HSE06 run on Ag1 Al1 Ba1 Ge2 (#119) finished: calculated E_gap = 0.0 eV